First-principles data

Within transition-state theory on optB88-vdW//r²SCAN+rVV10, the reaction O-H* + MoO2Cl2 → O-MoO2Cl* + HCl on aminated monoclinic HfO2(001), with 3.8 bridging NH2 and 3.8 bridging OH per nm² (1.06 nm² cell, gas at 10 Pa) (remark: r2SCAN+rVV10 missed its lab check on sticking probabilities; a lower path may exist; the adsorbed product is no minimum; the products lie above the transition state; the saddle may be that of another motion; the slab has a lower form; with estimated vibrations) is found to have a lg(r_net / s⁻¹) per site, competing pathways excluded, T = 150 °C of 1.4, a lg(r_net / s⁻¹) per site, competing pathways excluded, T = 250 °C of 3.5, a lg(r_net / s⁻¹) per site, competing pathways excluded, T = 350 °C of 3.8 and a lg(r_net / s⁻¹) per site, competing pathways excluded, T = 450 °C of 3.3.
Within transition-state theory on optB88-vdW//r²SCAN+rVV10, the reaction MoCl5 → MoCl4* + Cl* at a full inhibitor layer of 1,3-diisopropylimidazol-2-ylidene (bound by IiPr → C9H15N2* + ½ H2; 1.7 per nm²) on bare TiN(100) slab (cell footprint 1.78 nm², gas pressure set to 10 Pa) (remark: not checked against measurements; its electronic state is in doubt; no saddle was found; the product can fall back, so it assumes a further step that takes 1 s; the products lie above the transition state; with estimated vibrations) is found to have a lg(r_net / s⁻¹) per site, competing pathways excluded, T = 250 °C of -7.0, a lg(r_net / s⁻¹) per site, competing pathways excluded, T = 400 °C of -5.5 and a lg(r_net / s⁻¹) per site, competing pathways excluded, T = 550 °C of -4.5.
The reaction MoO2(acac)2 → C10H13MoO6* + H* (by C-H scission; MoO2(acac)2 = bis(acetylacetonato)dioxomolybdenum) at a full inhibitor layer of butanethiol (bound by BuSH → C4H9S* + ½ H2; 6.1 per nm²) on bare W(110) slab (cell footprint 1.48 nm², gas pressure set to 10 Pa) was studied in transition-state theory on rev-vdW-DF2//r²SCAN+rVV10 (remark: not checked against measurements; from a constrained structure, not a true saddle; the final products' energy is unknown; with estimated vibrations), where its lg(r_net / s⁻¹) per site, competing pathways excluded, T = 150 °C equals -75.1, its lg(r_net / s⁻¹) per site, competing pathways excluded, T = 250 °C equals -61.9 and its lg(r_net / s⁻¹) per site, competing pathways excluded, T = 350 °C equals -52.9.
The reaction O-H* + HfCl4 → O-HfCl3* + HCl at a full inhibitor layer of (dimethylamino)trimethylsilane (bound by SiMe3(NMe2) → SiC3H9* + C2H6N*; 0.7 per nm²) on dried amorphous SiO₂ surface exposing strained Si sites (free OH density 1.4 nm⁻²) (cell footprint 1.45 nm², gas pressure set to 10 Pa) was studied in transition-state theory on HSE06-D3(BJ)//r²SCAN+rVV10 (remark: not checked against measurements; one patch of a glass that a learned potential made; the slab has a lower form; with estimated vibrations), where its lg(r_net / s⁻¹) per site, competing pathways excluded, T = 150 °C equals 4.0, its lg(r_net / s⁻¹) per site, competing pathways excluded, T = 250 °C equals 3.5 and its lg(r_net / s⁻¹) per site, competing pathways excluded, T = 350 °C equals 3.0.